DFT results

r2SCAN+U+rVV10 predicts that Fe2O(CO3)2 (C2/c) has an electron effective mass m* of 20.00 mₑ.
r2SCAN+rVV10 predicts that C14H15O22S4Sc3 (P-1) has an electron effective mass m* of 4.40 mₑ.
r²SCAN predicts that Sr8Ga16S31 (P1) has an electron effective mass m* of 3.40 mₑ.
r2SCAN+rVV10 predicts that La2AuInTe5 (Cmc2_1) has an electron effective mass m* of 0.29 mₑ.
r2SCAN+U predicts that FeV3(PO4)6 (R3) has an electron effective mass m* of 9.00 mₑ.
r2SCAN+rVV10 predicts that PdS2O5 (Cmcm) has an electron effective mass m* of 2.00 mₑ.
r²SCAN predicts that Li2Si2O5 (Pbcn) has an electron effective mass m* of 0.56 mₑ.
r²SCAN predicts that K2MnRh2S6 (C2/m) has an electron effective mass m* of 3.60 mₑ.
r2SCAN+U predicts that NaCd2CrF8 (Cmmm) has an electron effective mass m* of 1.60 mₑ.
r2SCAN+rVV10 predicts that Tl2InGaI4 (P2/m) has an electron effective mass m* of 0.31 mₑ.
r²SCAN gives Ba2CuPO (P2_1/m) an electron effective mass m* of 0.70 mₑ.
r2SCAN+U gives K2MnF6 (P6_3mc) an electron effective mass m* of 9.20 mₑ.
r2SCAN+U predicts that Li2CdFeF6 (P1) has an electron effective mass m* of 0.58 mₑ.
r²SCAN predicts that MgIn2F4 (C2/c) has an electron effective mass m* of 0.75 mₑ.
r2SCAN+rVV10 gives Ag3PuBr7 (Cm) an electron effective mass m* of 24.00 mₑ.
r2SCAN+rVV10 gives NH4CdCl3 (Pnma) an electron effective mass m* of 0.43 mₑ.
r²SCAN predicts that Li3Ca2RuO6 (C2/m) has an electron effective mass m* of 18.00 mₑ.
r2SCAN+rVV10 predicts that IrSCl (P3m1) has an electron effective mass m* of 1.40 mₑ.
r2SCAN+rVV10 predicts that GeP (Cmc2_1) has an electron effective mass m* of 0.34 mₑ.
r2SCAN+U gives CrPO4 (Pnma) an electron effective mass m* of 9.20 mₑ.
r2SCAN+rVV10 predicts that Tl6Br3ClF2 (C2/m) has an electron effective mass m* of 0.34 mₑ.
r2SCAN+rVV10 gives CsAgZnSe2 (Cmme) an electron effective mass m* of 0.29 mₑ.
r²SCAN gives Ca2ScTaO6 (P2_1/m) an electron effective mass m* of 1.20 mₑ.
r2SCAN+rVV10 gives Cs3Ge2Cl9 (P3m1) an electron effective mass m* of 1.50 mₑ.
r²SCAN gives AgRhGeS4 (Imma) an electron effective mass m* of 0.55 mₑ.
r²SCAN gives La2N2Te (C2/c) an electron effective mass m* of 0.50 mₑ.
r2SCAN+U gives Sr2NiHfO6 (Fm-3m) an electron effective mass m* of 0.55 mₑ.
r²SCAN gives MgPdO3 (R3c) an electron effective mass m* of 1.40 mₑ.
r2SCAN+rVV10 predicts that Rb2MnVS4 (Fddd) has an electron effective mass m* of 3.00 mₑ.
r²SCAN gives Rb4CdPu3O12 (Im-3m) an electron effective mass m* of 3.90 mₑ.
r²SCAN predicts that NaMgAlH6 (P4_2nm) has an electron effective mass m* of 0.41 mₑ.
r2SCAN+rVV10 gives CuNpI6 (C2/m) an electron effective mass m* of 3.60 mₑ.